First-principles data

inverse spinel magnesium ferrite (Imma) by r2SCAN+U (remark: in the model cell's axes, which needn't be the real crystal's) → elastic tensor component C11 309 GPa, elastic tensor component C12 105 GPa, elastic tensor component C13 138 GPa, elastic tensor component C33 269 GPa, elastic tensor component C44 99.6 GPa, elastic tensor component C66 62.7 GPa